Crystal & Symmetry & System & Functional & Remark & Result \\
\hline
hydrogen-terminated silicon (100)-(2×1) with one hydrogen atom at each end of every dimer & - & band of the bend of SiH bonded to three Si (2 modes per cell) at the reacting site before the step Si-H* + SiMe3(NMe2) → Si-SiMe3* + HNMe2, cell area 1.2 nm² & PBEsol & not checked against measurements & infrared intensity (per cell, field normal to the surface) 0.2 km/mol \\
gas-phase dissociation IrCp(thf) → IrCp + THF & - & thf: tetrahydrofuran & r²SCAN-D4//ωB97X-D3(BJ) & not checked against measurements; a ground state's spin is unsure & bond dissociation energy at 0 K 1.24 eV \\
tetragonal (P42/nmc) HfO2 with Sm on 18.8% of the cation sites and compensating vacancies on 4.69% of the O sites & - & stress-free, one quasi-random Hf26Sm6O61 cell & HSE06 & not checked against measurements; the tetragonal cell is distorted, and is tetragonal only on average; nearer to cubic than to tetragonal; 4f levels left out & computed band gap (counting any defect levels) 5.74 eV \\
amorphous SiO2 with 4.1 OH per nm² & - & reaction [C4H7O2]* + HfCl4 → Cl* + [C4H7O2]HfCl3 at a full inhibitor layer of butanoic acid (bound by nPrCOOH + OH* → C4H7O2* + H2O; 3.4 per nm²), 1.45 nm² cell, gas at 10 Pa & transition-state theory on optB88-vdW//r²SCAN+rVV10 & not checked against measurements; one patch of a glass that a learned potential made; the separated products may be too high; the slab has a lower form; with estimated vibrations & Arrhenius activation energy of desorption of the gaseous product (250 °C) 1.91 eV; log10 of the rate constant of desorption of the gaseous product in s⁻¹ (250 °C) 1.7 \\
Mo & Im$\bar{3}$m, #229 & fully relaxed (110)[1$\bar{1}$0] shear deformation & r2SCAN & - & volume change (at 17.5% shear strain) 1.1 %; volume change (at 18.4% shear strain) 1.2 %; volume change (at 19.2% shear strain) 1.4 %; volume change (at 21% shear strain) 1.6 % \\
amorphous InGaZnO$_{4}$ cooled from the melt at 3 K/ps & - & H atom (of a hydroxyl; nearest O at 0.962 and 2.29 Å; its O has Zn at 1.99 Å (which has 4 O), In at 2.32 Å (6 O)) at interstitial H (charge -1; as a hydroxyl; nearest metals Zn at 2.5 Å, Ga at 2.7 Å, Ga at 2.8 Å, Zn at 2.8 Å and In at 2.9 Å) & HSE06 on r²SCAN geometries & such values missed their lab check, which had only other elements; a learned potential made the glass; metals trap two of the electrons, and in HSE06 such forms are almost never as stable as charge +1 & quadrupole coupling C_Q of ²H 0.313 MHz; field-gradient asymmetry η 0.01 \\
gas-phase dissociation Zr(NEtMe)2⁺ (rearranged) → Zr(NEtMe)⁺ (rearranged) + NEtMe & - & - & ωB97M-V//ωB97X-D3(BJ) & not checked against measurements & dissociation energy at 0 K 4.38 eV \\
polar orthorhombic (Pca21) Hf$_{0.5}$Zr$_{0.5}$O$_{2}$ & - & (001)-oriented film at -3% epitaxial strain, biaxial, one Hf$_{16}$Zr$_{16}$O$_{64}$ special quasirandom structure, uniform switching through the Pbcm phase, oxygen ions passing through the cation planes & LDA & the same calculation in r2SCAN+rVV10 missed its lab check; real films switch at far lower fields & intrinsic coercive field from the path's steepest slope (forward) 20.3 MV/cm; intrinsic coercive field from the path's steepest slope (backward) 20.5 MV/cm \\
Br-adsorbed NiAl(110) (θ = 8.7 Br/nm², initially adsorbate-free surface) & - & 0.92 nm² surface cell & rev-vdW-DF2//r²SCAN+rVV10 & r2SCAN+rVV10 missed its lab check on level shifts & work function 4.78 eV; change in work function from the unmodified surface -0.11 eV \\
NaCl-type Al$_{0.75}$Sc$_{0.25}$N with In substituting 16.7% of the cations & - & fully relaxed Al$_{28}$Sc$_{12}$In$_{8}$N$_{48}$ supercell, one special quasi-random structure & r²SCAN+rVV10 & - & mean Bader charge of Al 2.52 e; mean Bader charge of Sc 1.91 e; mean Bader charge of In 1.67 e; mean Bader charge of N -2.22 e \\
amorphous Al2SiO5 & - & reaction Si-O + NH3 → Si-NH2 + H-O of one molecule with one Si-O bond, at one 1.61 Å bond picked as typical, with the attacked Si bonded to 4 O, and the leaving O to 1 Si and 1 Al at an angle of 150° to the bond & r²SCAN+rVV10 & this method missed its lab check on reaction energies; a learned potential made the glass; other bonds change too; the search is unsure in glasses with a metal; the attacked bond doesn't fully break & reaction energy (from the free gas and the empty glass, negative if favourable) 1.49 eV \\
gas-phase reaction Sn(NEt2)4 → Sn(NHEt)(NEt2)3 + C2H4 & - & - & transition-state theory on ωB97M(2)//PBE0-D3(BJ) & not checked against measurements & log10 of the high-pressure rate constant in s⁻¹ (200 °C) -15.9; log10 of the high-pressure rate constant in s⁻¹ (300 °C) -10.8; log10 of the high-pressure rate constant in s⁻¹ (400 °C) -7.1 \\
freestanding HfO$_{2}$ membrane with (101) faces and 2 cation layers, derived from the tetragonal P42/nmc polymorph & - & orientation given for a 3.6 × 3.6 × 5.2 Å bulk cell, uncapped film at its equilibrium in-plane lattice constants, areas referred to the as-cut film & r²SCAN+rVV10 & not checked against measurements; the film left that phase as it relaxed, and what it became depends on the search; the k-mesh can miss a band edge & ionisation energy (mean of both faces) 7.84 eV; electron affinity (mean of both faces) 2.63 eV; computed band gap (counting any surface states) 5.21 eV \\
CuAl$_{2}$ intermetallic & I4/mcm, #140 & interstitial S (S$_{i}$) diffusion, ∥ [001], fastest axis & PBEsol + harmonic transition-state theory on rescaled r²SCAN geometries and vibrations & not checked against measurements; most of the impurity would be trapped at vacancies, so a measured diffusivity would be lower & log10 of the diffusivity in m²/s (100 °C) -19.7; log10 of the diffusivity in m²/s (400 °C) -13.5; log10 of the diffusivity in m²/s (800 °C) -10.7; activation energy of diffusion (Arrhenius slope at 400 °C) 1.02 eV; log10 of the diffusion prefactor D0 in m²/s (400 °C) -5.9 \\
Pt$_{3}$Sb$_{2}$ (platinum antimonide) & Ibam, #72 & r2SCAN cell and atomic positions, with b > a > c & HSE06 & - & mean Fermi velocity 8.55 ×10⁵ m/s \\
In at an Ta site in a-Ta$_{2}$N & - & unweighted average over sites & r2SCAN & not checked against measurements; a learned potential made the glass & substitution energy (against bulk In and bulk Ta) 2.20 eV \\